DFT results

Formula, Space group, System, Method, Theoretical band gap [eV], observed
Mg2Ga, P63/mmc, -, DFT-HSE06, 0.00, -
Cd2SnSe2S2, P1, -, SOGGA11-X, 3.65, -
CaLa4Te5, I4/mmm, -, DFT-HSE06, 0.00, -
UBi2O6, P-3m1, "(11-20) surface plane, 7.8 Å thin film", DFT-r2SCAN, 1.62, -
La3Fe2B2N3, I4/mmm, "(100) surface, 7.3 Å film", DFT-HSE06, 0.00, -
YCuPb, P63mc, "(10-10) surface plane, 7.9 Å thin film", DFT-r2SCAN, 0.00, -
LaBiO2Se, P21/m, "(010) surface plane, 6.1 Å thin film", DFT-PBEsol, 1.94, -
Ta2Pt4Ni3, -, "(001)-oriented slab, approximately 8 Å thick, indexed in the ordered unit cell, with Pd on the outermost Ni sites", DFT-HSE06, 0.00, -
Nb2V3Al, R-3m, -, DFT-HSE06, 0.00, -
BaSr3Rh2H10, Pmm2, -, AM05, 0.53, -
MgScHf, -, "(100)-oriented slab, around 8 angstroms thick, outermost magnesium swapped out for zinc", DFT-HSE06, 0.00, -
VCo2NiSi5, P3m1, -, DFT-HSE06, 0.00, -
polar orthorhombic zirconium(IV) oxide, -, "(110) surface plane, 10.9 Å thin film", HSEsol, 5.14, bulk ZrO2 (phase not stated): band gap = 6.0 eV (298 K)
Nb2MnIn, P4/mmm, -, DFT-r2SCAN, 0.00, -
Ir3Zn7, C2/m, "(100) surface, 13.3 Å film", DFT-HSE06, 0.00, -
CuZnBi, Cmcm, "ultrathin sheet, 2L", HSE06+D3(BJ), 0.00, -